crystal & space group & lab value & theory & result \\
\hline
Mn$_{4}$SbSe$_{8}$ & R$\bar{3}$m & - & r2SCAN with spin–orbit coupling & magnetocrystalline anisotropy energy per unit volume -0.058 MJ/m³; magnetic anisotropy energy (MAE) -0.028 meV per magnetic atom \\
Fe$_{6}$ZnP$_{4}$ & Amm2 & - & r2SCAN with spin–orbit coupling & magnetocrystalline anisotropy energy per unit volume 0.11 MJ/m³; magnetic anisotropy energy (MAE) 0.014 meV per magnetic atom \\
Y$_{2}$CoNi$_{3}$Si$_{4}$ & P$\bar{4}$m2 & - & r2SCAN with spin–orbit coupling & magnetocrystalline anisotropy energy per unit volume -0.048 MJ/m³; magnetic anisotropy energy (MAE) -0.043 meV per magnetic atom \\
LuCrOS2 & C2/m & - & r2SCAN with spin–orbit coupling & magnetocrystalline anisotropy energy per unit volume 0.027 MJ/m³; magnetic anisotropy energy (MAE) 0.013 meV per magnetic atom \\
Fe$_{2}$Co$_{4}$Ge$_{2}$C & I4/mmm & - & r2SCAN with spin–orbit coupling & magnetocrystalline anisotropy energy per unit volume 0.019 MJ/m³; magnetic anisotropy energy (MAE) 0.0020 meV per magnetic atom \\
HfCo$_{7}$ & P4/mmm & HfCo7 (orthorhombic): magnetic anisotropy constant 1.6 MJ/m³ & r2SCAN with spin–orbit coupling & magnetocrystalline anisotropy energy per unit volume 0.19 MJ/m³; magnetic anisotropy energy (MAE) 0.016 meV per magnetic atom; anisotropy field 0.38 T; magnetic hardness parameter κ 0.39; upper bound on (BH)_max 273 kJ/m³ \\
VFePd$_{4}$ & P4/mmm & - & r2SCAN with spin–orbit coupling & magnetocrystalline anisotropy energy per unit volume 0.56 MJ/m³; magnetic anisotropy energy (MAE) 0.15 meV per magnetic atom \\
CrRuAs & Pnma & - & r2SCAN with spin–orbit coupling & magnetocrystalline anisotropy energy per unit volume 0.46 MJ/m³; magnetic anisotropy energy (MAE) 0.13 meV per magnetic atom \\
HfTaMnFe & P4mm & - & r2SCAN with spin–orbit coupling & magnetocrystalline anisotropy energy per unit volume -2.13 MJ/m³; magnetic anisotropy energy (MAE) -0.79 meV per magnetic atom \\
MnC4H4O4·4H2O & P-1 & - & r2SCAN with spin–orbit coupling & magnetocrystalline anisotropy energy per unit volume 0.0088 MJ/m³; magnetic anisotropy energy (MAE) 0.011 meV per magnetic atom \\
tetragonal Pt$_{2}$MnGa & - & - & r2SCAN with spin–orbit coupling & magnetocrystalline anisotropy energy per unit volume -3.53 MJ/m³; magnetic anisotropy energy (MAE) -1.3 meV per magnetic atom \\
VNiPt$_{2}$ & I4/mmm & - & r2SCAN with spin–orbit coupling & magnetocrystalline anisotropy energy per unit volume 1.84 MJ/m³; magnetic anisotropy energy (MAE) 0.62 meV per magnetic atom \\
NbFeGa & Imma & - & r2SCAN with spin–orbit coupling & magnetocrystalline anisotropy energy per unit volume 0.55 MJ/m³; magnetic anisotropy energy (MAE) 0.15 meV per magnetic atom; anisotropy field 2.2 T; magnetic hardness parameter κ 1.32; upper bound on (BH)_max 79 kJ/m³ \\
Co$_{2}$PdPt$_{8}$ & C2/m & - & r2SCAN with spin–orbit coupling & magnetocrystalline anisotropy energy per unit volume 4.71 MJ/m³; magnetic anisotropy energy (MAE) 2.4 meV per magnetic atom; anisotropy field 25 T; magnetic hardness parameter κ 5.22; upper bound on (BH)_max 43 kJ/m³ \\
ScHf$_{2}$Co$_{3}$ & P4/mmm & - & r2SCAN with spin–orbit coupling & magnetocrystalline anisotropy energy per unit volume 1.33 MJ/m³; magnetic anisotropy energy (MAE) 0.26 meV per magnetic atom; anisotropy field 13 T \\
LaFe2SiP & I4mm & - & r2SCAN with spin–orbit coupling & magnetocrystalline anisotropy energy per unit volume 0.54 MJ/m³; magnetic anisotropy energy (MAE) 0.14 meV per magnetic atom \\
YCrO$_{3}$ & R$\bar{3}$c & - & r2SCAN with spin–orbit coupling & magnetocrystalline anisotropy energy per unit volume 0.16 MJ/m³; magnetic anisotropy energy (MAE) 0.054 meV per magnetic atom \\
CaTcCl$_{6}$ & C2/m & - & r2SCAN with spin–orbit coupling & magnetocrystalline anisotropy energy per unit volume 0.0098 MJ/m³; magnetic anisotropy energy (MAE) 0.014 meV per magnetic atom \\
FePd$_{6}$Al & Cmmm & - & r2SCAN with spin–orbit coupling & magnetocrystalline anisotropy energy per unit volume 0.018 MJ/m³; magnetic anisotropy energy (MAE) 0.013 meV per magnetic atom \\
V2MnGe & Ama2 & - & r2SCAN with spin–orbit coupling & magnetocrystalline anisotropy energy per unit volume 0.065 MJ/m³; magnetic anisotropy energy (MAE) 0.010 meV per magnetic atom \\
Ni$_{12}$Pt$_{3}$Al & P4/mmm & - & r2SCAN with spin–orbit coupling & magnetocrystalline anisotropy energy per unit volume -1.21 MJ/m³; magnetic anisotropy energy (MAE) -0.12 meV per magnetic atom \\
CoNiB & Fmmm & - & r2SCAN with spin–orbit coupling & magnetocrystalline anisotropy energy per unit volume 0.49 MJ/m³; magnetic anisotropy energy (MAE) 0.078 meV per magnetic atom \\
La$_{2}$MgMnO$_{6}$ & C2/m & - & r2SCAN with spin–orbit coupling & magnetocrystalline anisotropy energy per unit volume 0.0044 MJ/m³; magnetic anisotropy energy (MAE) 0.0032 meV per magnetic atom \\
VW$_{2}$Se$_{4}$S$_{2}$ & P3m1 & - & r2SCAN with spin–orbit coupling & magnetocrystalline anisotropy energy per unit volume -0.10 MJ/m³; magnetic anisotropy energy (MAE) -0.11 meV per magnetic atom \\
La$_{2}$CoGaC & P4/mmm & - & r2SCAN with spin–orbit coupling & magnetocrystalline anisotropy energy per unit volume 0.59 MJ/m³; magnetic anisotropy energy (MAE) 0.40 meV per magnetic atom \\
Mo$_{2}$CoNi & Pmm2 & - & r2SCAN with spin–orbit coupling & magnetocrystalline anisotropy energy per unit volume 0.0049 MJ/m³; magnetic anisotropy energy (MAE) 0.0016 meV per magnetic atom \\
Ti6FeP2 & P-62m & - & r2SCAN with spin–orbit coupling & magnetocrystalline anisotropy energy per unit volume 0.047 MJ/m³; magnetic anisotropy energy (MAE) 0.0097 meV per magnetic atom \\
LaFe$_{2}$Si & R3m & - & r2SCAN with spin–orbit coupling & magnetocrystalline anisotropy energy per unit volume 0.50 MJ/m³; magnetic anisotropy energy (MAE) 0.12 meV per magnetic atom; anisotropy field 2.2 T; magnetic hardness parameter κ 1.39; upper bound on (BH)_max 64 kJ/m³ \\
Co$_{2}$MoAl & P4/mmm & - & r2SCAN with spin–orbit coupling & magnetocrystalline anisotropy energy per unit volume 0.41 MJ/m³; magnetic anisotropy energy (MAE) 0.063 meV per magnetic atom \\
V$_{4}$Fe & C2/m & - & r2SCAN with spin–orbit coupling & magnetocrystalline anisotropy energy per unit volume 0.071 MJ/m³; magnetic anisotropy energy (MAE) 0.0094 meV per magnetic atom \\
CrMn$_{2}$Ir & P4/mmm & - & r2SCAN with spin–orbit coupling & magnetocrystalline anisotropy energy per unit volume 0.22 MJ/m³; magnetic anisotropy energy (MAE) 0.026 meV per magnetic atom \\
CaFeSn$_{3}$ & I4mm & - & r2SCAN with spin–orbit coupling & magnetocrystalline anisotropy energy per unit volume -0.20 MJ/m³; magnetic anisotropy energy (MAE) -0.16 meV per magnetic atom \\